Q: What does r2SCAN+rVV10 give for the reaction Hf-O + HCl → Hf-Cl + H-O of one molecule with one Hf-O bond in amorphous HfO2 (at one 2.1 Å bond picked as typical, with the attacked Hf bonded to 7 O, and the leaving O to 3 Hf at angles of 110° and 118° to the bond, before the molecule comes) (remark: a learned potential made the glass)?
A: The q_Bader(attacked Hf) is 2.66 e and the QTAIM charge of the leaving O atom is -1.28 e.

Q: What does r2SCAN+rVV10 give for the reaction Hf-O + H2O → Hf-OH + H-O of one molecule with one Hf-O bond in Hf2Si2O5N2 in the amorphous state (at one 2.11 Å bond picked as typical, with the attacked Hf bonded to 4 O and 2 N, and the leaving O to 1 Si and 2 Hf at angles of 97° and 100° to the bond, in the product) (remark: a learned potential made the glass; other bonds change too; the attacked bond doesn't fully break)?
A: The q_Bader(attacked Hf) is 2.54 e, the QTAIM charge of the leaving O atom is -1.47 e, the net atomic charge of the molecule's O from Bader analysis is -1.33 e and the q_Bader(transferred H) is 0.68 e.

Q: What does r2SCAN+rVV10 give for the reaction Hf-O + H2 → Hf-H + H-O of one molecule with one Hf-O bond in HfSiO4 in the amorphous state (at one 2.24 Å bond picked as typical, with the attacked Hf bonded to 6 O, and the leaving O to 1 Si and 2 Hf at angles of 104° and 127° to the bond, in the product) (remark: a learned potential made the glass; other bonds change too; the attacked bond doesn't fully break)?
A: The q_Bader(attacked Hf) is 2.59 e, the QTAIM charge of the leaving O atom is -1.48 e, the q_Bader(attacking H of the molecule) is -0.55 e and the q_Bader(transferred H) is 0.70 e.